{"formula": "the reaction AlH(CH3)2* + TaBr5* → AlH(CH3)2Br* + TaBr4* on Al-terminated Al3Ta(110)", "xc": "harmonic transition-state theory on RPBE//rev-vdW-DF2", "remark": "further bonds break past the saddle", "log10 of the site-normalized forward rate constant in s⁻¹ at unit coverages, 200 °C": 8.3, "log10 of the site-normalized forward rate constant in s⁻¹ at unit coverages, 300 °C": 9.0, "log10 of the site-normalized forward rate constant in s⁻¹ at unit coverages, 400 °C": 9.6, "log10 of the reverse rate constant in s⁻¹ at 300 °C, per site at unit coverages": -1.5}
{"formula": "amorphous mixed oxide of indium, gallium and zinc in the atomic proportions 3:1:1", "case": "O atom (bonded to 2 In and 2 Zn; 3.83 Å from the defect) at interstitial H (charge +1; as a hydroxyl; nearest metals In at 2.5 Å, Zn at 2.6 Å, In at 2.8 Å, In at 2.8 Å and Zn at 2.8 Å)", "xc": "LAK on r2SCAN geometries", "remark": "such values missed their lab check; a learned potential made the glass; includes a lasting rearrangement of the glass", "¹⁷O C_Q [MHz]": 2.48}
{"formula": "B in place of one Mo atom 3.0 Å below the Mo(100) surface", "xc": "rev-vdW-DF2", "B height above the topmost atoms of the clean surface [Å]": -3.72, "off-site relaxation distance of boron [Å]": 0.69, "nearest B–Mo separation [Å]": 2.36, "B Bader charge [e]": -0.68, "maximum displacement of the host atoms [Å]": 0.08}
{"formula": "net deposition reaction Ru(CO)₅ (g) + 6 Al(C₂H₅)₃ (g) -> RuAl₆ (s) + 9 C₂H₄ (g) + 9 C₂H₆ (g) + 5 CO (g)", "xc": "ωB97M(2) with measured sublimation enthalpies and rev-vdW-DF2's formation energy of the solid", "remark": "the same calculation in ωB97M-V missed its lab check", "ΔH(298 K) of reaction [eV]": 1.64}